crystal  symmetry  case  theory  remark  result
4H-SiC  P63mc  Si on C's site next to interstitial O, 4H polytype, charge -1, spin 1/2, on the hexagonal site of C, about Cs symmetry, nucleus: Si with 4 C at 1.88 to 1.89 Å, 4.89 Å from the atom with the most spin  DD-PBE0 on HSE06 geometries  this charge is never the stable one  Voronoi atomic spin population ρ 0.018 electrons
HfZrO4  Pc  (F_O + Y_Hf) complex, polar orthorhombic phase, Hf and Zr in alternate (001) planes, charge -1, spin 1/2, on the O site with 1 Hf and 2 Zr at a mean 2.11 Å, about C1 symmetry, nucleus: Hf with 7 O at 2.06 to 2.23 Å, 3.39 Å from the atom with the most spin  DD-PBE0 on HSE06 geometries  this charge is never the stable one  Voronoi atomic spin population ρ 0.018 electrons
monoclinic HfO2  P21/c  Zr on Hf's site next to interstitial O, charge +1, spin 1/2, about C1 symmetry, nucleus: Zr with 8 O at 2.10 to 2.29 Å, part of the defect, 2.18 Å from the atom with the most spin  DD-PBE0 on HSE06 geometries  this charge is never the stable one  Voronoi atomic spin population ρ -0.014 electrons
Si  -  (In_Si + Cr_i) complex, charge +1, spin 2, about Cs symmetry, nucleus: Cr with 9 Si at 2.52 to 2.85 Å and 1 In at 2.61 Å, part of the defect and with the most spin  DFT-HSE06  -  Voronoi atomic spin population ρ 3.798 electrons; s-projected spin magnetization within the atom's PAW sphere 0.038 electrons; local p-channel spin population (PAW-sphere projection) 0.038 electrons; d-orbital spin population in the atom's PAW sphere 3.541 electrons